DFT results

| formula | symmetry | system | theory | remark | result |
|---|---|---|---|---|---|
| TbNiAl2 | Cmcm | (001) surface, 6.8 Å film | PBEsol+U+SOC | doubtful: it includes the strain energy of another functional's geometry | surface energy σ 1.8 J/m^2 |
| CuNi4Y2As3 | P-4m2 | neutral native Y interstitial, pure-element reservoirs, 30-atom supercell | DFT (LDA) | doubtful: it includes the strain energy of another functional's geometry | defect formation energy 2.0 eV |
| CdK2N12 | C2/m | neutral vacancy on the K sublattice, pure-element reservoirs, 45-atom supercell | vdW-DF2 | doubtful: it includes the strain energy of another functional's geometry | defect formation energy 4.4 eV |
| Fe8Si7Ge | R3 | - | DFT-r2SCAN | - | ρ 6.852 g/cm³; average nearest-neighbor distance 2.266 Å; cell length a 6.251 Å; c lattice constant 15.38 Å; average distance from Si to its 13 nearest neighbors 2.543 Å; average distance from Ge to its 13 nearest neighbors 2.564 Å |
| Sn2Ag4Ba3(010) surface | C2/m | film thickness 4.8 Å | DFT (LDA) | doubtful: it includes the strain energy of another functional's geometry | surface energy σ 0.8 J/m^2 |
| Sr2GeO4 | P21/c | Bi substituting for Sr (8-fold site), 1 in 8 | DFT-PBEsol | - | energy of substitution 6.0 eV |
| Ga3RhLa4 | Pmm2 | neutral vacancy on the La sublattice (next to 5 Ga and 2 Rh), 32-atom supercell | DFT-r2SCAN | - | mean outward relaxation of the nearest neighbours around the defect 0.045 Å; max. displacement of host atoms 0.234 Å |
| SrCaScAgTe4 | P2/m | - | DFT-PBEsol | doubtful: the cell and its end members may not have kept one structure | alloy formation enthalpy from the P2/m parent compounds Ca2ScAgTe4 and Sr2ScAgTe4 -10.57 meV atom⁻¹ |
| tetragonal CdCu2GeSe4 | - | - | MN15-L | - | theoretical HOMO-LUMO gap 0.404 eV |
| Ga4AlN4P | Imm2 | neutral N-on-P antisite, 50-atom cell | r2SCAN+D3(BJ)+SOC | - | density of states within about 0.4 eV of the Fermi energy 0.024 states/eV per atom |
| Ag3Pd2Pt | P-3m1 | - | WC | - | density of states within about 0.4 eV of the Fermi energy 0.689 states/eV per atom |
| SrWO4 | Cmc21 | (110) surface, 3.7 Å film | PET-MAD-S 1.6 (machine-learned potential) | - | surface energy σ 0.5 J/m^2 |
| H-phase AlTi2C | - | - | PBEsol+SOC | - | density of states within about 0.4 eV of the Fermi energy 0.408 states/eV per atom |
| CoMnSb | Fm-3m | substitutional Si on the Sb site (site 1 of 2), 1 in every 8 substituted | DFT (LDA) | - | density of states within about 0.4 eV of the Fermi energy 0.524 states/eV per atom; spin polarization near the Fermi level 11.33 %; cell spin magnetic moment 28.98 Bohr magnetons; maximum local spin moment 3.324 Bohr magnetons |
| Nb8AsP7 | Cmm2 | neutral As-on-Nb antisite (site 2 of 5), 32-atom cell, from the pure elements | MACE-MPA-0 (machine-learned potential) | - | defect formation energy 3.5 eV |
| SnAlBaH(11-20) surface | P3m1 | film thickness 4.6 Å | HISS | - | theoretical lowest direct band-gap energy E_dir 1.147 eV |